Compound, Theory, Work of separation [J/m²], Shortest distance across [Å], Interface dipole [eV]
PtF4(100) [Fdd2]/In6WO12(0001) [R-3] junction, r2SCAN+rVV10, 0.82, 2.00, 2.40
InSb(110) [F-43m]/ZnS(110) [F-43m] junction, r2SCAN+rVV10, 0.25, 2.57, -0.25